Calculated properties

SrAg4 (I4/mmm), (100) biaxial strain, ε = +0.8% by DFT (r2SCAN) -> density of states within about 0.2 eV of the Fermi level 0.352 states/eV per atom, energy relative to the unstrained cell 0.256 meV/atom, mean in-plane stress, positive in tension 0.242 GPa
IrNi3Ge2Si2 (Pm) by DFT (LDA) -> density of states within about 0.2 eV of the Fermi level 0.291 states/eV per atom
Sr2PtZn3Ga4 (P-4m2) by hybrid DFT (HSE06) -> density of states within about 0.2 eV of the Fermi level 0.361 states/eV per atom
Ti2Ir3CuSi4 (P-4m2), in the Zr2Ir3CuSi4 lattice by HSEsol -> density of states within about 0.2 eV of the Fermi level 0.336 states/eV per atom
Zr5Mo2 (I4/mmm), in the Nb5Mo2 lattice by DFT (r2SCAN) -> density of states within about 0.2 eV of the Fermi level 1.290 states/eV per atom
AgCu3Zn4 (P4/mmm), +0.75% uniaxial strain along [001] by DFT (r2SCAN) -> density of states within about 0.2 eV of the Fermi level 0.238 states/eV per atom
Ni3S (C2/m), at 5 GPa by DFT-PBEsol -> density of states within about 0.2 eV of the Fermi level 0.913 states/eV per atom
WRu5Al4 (P4/mmm), at a pressure of 5 GPa by hybrid DFT (HSE06) -> density of states within about 0.2 eV of the Fermi level 0.397 states/eV per atom
NbWMoS6 (Cm) by r²SCAN+rVV10 -> density of states within about 0.2 eV of the Fermi level 0.306 states/eV per atom
LaCoO3 (P4/mbm) by DFT-PBEsol -> density of states within about 0.2 eV of the Fermi level 0.793 states/eV per atom, spin polarisation near the Fermi level -69.65 %, largest spin moment on one atom 1.160 μB
Pd2NiIn (P4/mmm) by WC -> density of states within about 0.2 eV of the Fermi level 0.974 states/eV per atom, mean Fermi velocity 2.703 10⁵ m/s, spin polarisation near the Fermi level -36.77 %, largest spin moment on one atom 0.360 μB, shear modulus (Hill average) 59.20 GPa, Young's modulus (Hill average) 159.3 GPa
Ti2TaVGe2 (Immm) by DFT-PBEsol -> density of states within about 0.2 eV of the Fermi level 0.556 states/eV per atom, shear modulus (Hill average) 74.07 GPa, Young's modulus (Hill average) 192.7 GPa, Poisson's ratio (Hill average) 0.301, longitudinal speed of sound in a polycrystal 5.557 km/s, transverse speed of sound in a polycrystal 2.965 km/s